Simulation summary

Q: What does rev-vdW-DF2 give for an ordered monolayer of the carboxylic acid C12H24O3 (R-COOH → RCOO* + H*, R = 11-hydroxyundecyl, H* on a surface anion) on pristine (-111) facet of monoclinic-phase ZrO2 (remark: not checked against measurements; a small difference, which magnifies errors)?
A: The reaction energy per additional molecule as coverage goes from 2.25 to 4.51 nm⁻² (negative if favourable) is -2.6 eV.

Q: What does BEEF-vdW on rev-vdW-DF2 geometries give for an ordered monolayer of the thiol C2H6S (R-SH → RS* + ½ H2, R = ethyl) on clean RuAl(110) (remark: not checked against measurements; r2SCAN+rVV10's magnetism here may be an artefact; a small difference, which magnifies errors)?
A: The reaction energy per additional molecule as coverage goes from 3.19 to 3.99 nm⁻² (negative if favourable) is -2.2 eV and the reaction energy per additional molecule as coverage goes from 3.99 to 5.32 nm⁻² (negative if favourable) is -1.2 eV.

Task: estimate the BEEF-vdW on rev-vdW-DF2 geometries result for an ordered monolayer of the phosphonic acid C11H25O4P (R-PO(OH)2 → RPO3H* + H*, R = 11-hydroxyundecyl, H* on a surface anion) on bare AlN(10-10) (remark: not checked against measurements; a small difference, which magnifies errors; at one density or more, protons moved, so the layer isn't quite the equation's product; at one density or more, the molecules pull a cation off the surface, and may etch it).
Answer: reaction energy per additional molecule as coverage goes from 3.24 to 4.32 nm⁻² (negative if favourable) -2.9 eV

Q: What does optB88-vdW on rev-vdW-DF2 geometries give for an ordered monolayer of the carboxylic acid C12H22O2 (R-COOH → RCOO* + ½ H2, R = undec-10-enyl) on bare W(110) (remark: not checked against measurements; a small difference, which magnifies errors; at one density or more, a carboxylate has bent over, and binds through its carbon too)?
A: The reaction energy per additional molecule as coverage goes from 3.54 to 4.04 nm⁻² (negative if favourable) is -2.7 eV and the reaction energy per additional molecule as coverage goes from 4.04 to 4.72 nm⁻² (negative if favourable) is -3.5 eV.

Task: estimate the rev-vdW-DF2 result for an ordered monolayer of the thiol C11H22S (R-SH → RS* + H*, R = undec-10-enyl, H* on a surface anion) on clean rutile TiO2(110) slab (remark: not checked against measurements; sensitive to the slab's thickness; a small difference, which magnifies errors; at one density or more, not every molecule is bonded to the surface; at one density or more, protons moved, so the layer isn't quite the equation's product).
Answer: reaction energy per additional molecule as coverage goes from 3.49 to 5.23 nm⁻² (negative if favourable) -0.9 eV

Task: estimate the r²SCAN+rVV10 on rev-vdW-DF2 geometries result for an ordered monolayer of the phosphonic acid C8H19O3P (R-PO(OH)2 → RPO3H* + H*, R = octyl, H* on a surface anion) on clean rutile GeO2(110) slab (remark: not checked against measurements; sensitive to the slab's thickness; a small difference, which magnifies errors; at one density or more, a proton has passed between the heads, so the equation gives their average form).
Answer: reaction energy per additional molecule as coverage goes from 2.80 to 3.74 nm⁻² (negative if favourable) -2.0 eV

Q: What does r²SCAN+rVV10 on rev-vdW-DF2 geometries give for an ordered monolayer of the carboxylic acid C5H10O2 (R-COOH → RCOO* + H*, R = butyl, H* on a surface anion) on bare tetragonal SrTiO3(001), TiO2-ended (remark: not checked against measurements; a small difference, which magnifies errors)?
A: The reaction energy per additional molecule as coverage goes from 3.30 to 4.95 nm⁻² (negative if favourable) is -1.0 eV.

Q: What does r²SCAN+rVV10 on rev-vdW-DF2 geometries give for an ordered monolayer of the thiol C6H5F9S (R-SH → RS* + ½ H2, R = 1H,1H,2H,2H-perfluorohexyl) on bare Co(0001) (remark: not checked against measurements; a small difference, which magnifies errors)?
A: The reaction energy per additional molecule as coverage goes from 2.72 to 3.17 nm⁻² (negative if favourable) is -2.5 eV and the reaction energy per additional molecule as coverage goes from 3.17 to 3.81 nm⁻² (negative if favourable) is -2.6 eV.

Q: What does r²SCAN+rVV10 on rev-vdW-DF2 geometries give for an ordered monolayer of the amine C8H19N (R-NH2 → RNH2*, R = octyl) on adsorbate-free Nb(110) surface (remark: not checked against measurements; a small difference, which magnifies errors)?
A: The reaction energy per additional molecule as coverage goes from 3.72 to 4.34 nm⁻² (negative if favourable) is -1.1 eV and the reaction energy per additional molecule as coverage goes from 4.34 to 5.21 nm⁻² (negative if favourable) is -1.2 eV.

Task: estimate the BEEF-vdW on rev-vdW-DF2 geometries result for an ordered monolayer of the aminosilane C16H21NSi (O-H* + R-SiMe2(NMe2) → O-SiMe2R* + HNMe2, R = biphenyl-4-yl) on 4H-SiC(0001) surface with 1 ML OH (one per outermost Si atom) (remark: not checked against measurements; on the hexagonally stacked one of this polytype's two terraces; a small difference, which magnifies errors).
Answer: reaction energy per additional molecule as coverage goes from 2.44 to 3.05 nm⁻² (negative if favourable) 0.9 eV

Q: What does optB88-vdW on rev-vdW-DF2 geometries give for an ordered monolayer of the alcohol C10H5F17O (R-OH → RO* + ½ H2, R = 1H,1H,2H,2H-perfluorodecyl) on adsorbate-free Ru(0001) surface (remark: not checked against measurements; a small difference, which magnifies errors)?
A: The reaction energy per additional molecule as coverage goes from 2.27 to 2.65 nm⁻² (negative if favourable) is -3.4 eV and the reaction energy per additional molecule as coverage goes from 2.65 to 3.17 nm⁻² (negative if favourable) is -1.4 eV.

Q: What does rev-vdW-DF2 give for an ordered monolayer of the carboxylic acid C13H23F3O2 (R-COOH → RCOO* + ½ H2, R = 12,12,12-trifluorododecyl) on adsorbate-free Ag(111) surface (remark: not checked against measurements; a small difference, which magnifies errors)?
A: The reaction energy per additional molecule as coverage goes from 3.47 to 3.97 nm⁻² (negative if favourable) is -1.2 eV and the reaction energy per additional molecule as coverage goes from 3.97 to 4.63 nm⁻² (negative if favourable) is -0.9 eV.